First-principles data

CdInAlGeP₄ (space group #82), silicon at the aluminum position (SiAl) / derived from HSE06, and from a hydrogen-like model (on r2SCAN's band mass), and from the study of a defect (r2SCAN, against HSE06's band edges) / formation energy of the ionised donor at the conduction-band bottom: 0.89 eV
Ag₂TiS₃ (space group #143), chlorine at the sulfur position (ClS) / derived from HSE06, and from the study of a defect (r2SCAN+rVV10, against HSE06's band edges, with one trapped carrier's self-interaction removed) / formation energy of the ionised donor at the conduction-band bottom: 0.78 eV
Ag₂HfS₃ (space group #157), chlorine at the sulfur position (ClS) / derived from HSE06, and from a hydrogen-like model (on r2SCAN+rVV10's band mass), and from the study of a defect (r2SCAN+rVV10, against HSE06's band edges) / formation energy of the ionised donor at the conduction-band bottom: 1.30 eV
Cd5SeS4 (space group I4/m), Cl on S's site / derived from HSE06, and from a hydrogen-like model (on r2SCAN's band mass), and from the study of a defect (r2SCAN, against HSE06's band edges) / formation energy of the ionised donor at the conduction-band bottom: -0.50 eV
Cd4SeS3 (space group I-42m), Cl on S's site / derived from HSE06, and from a hydrogen-like model (on r2SCAN's band mass), and from the study of a defect (r2SCAN, against HSE06's band edges) / formation energy of the ionised donor at the conduction-band bottom: 0.65 eV
delafossite AgScO2 (space group R-3m), Cd on Ag's site / derived from HSE06, and from the study of a defect (r2SCAN, against HSE06's band edges) / formation energy of the ionised donor at the conduction-band bottom: 3.27 eV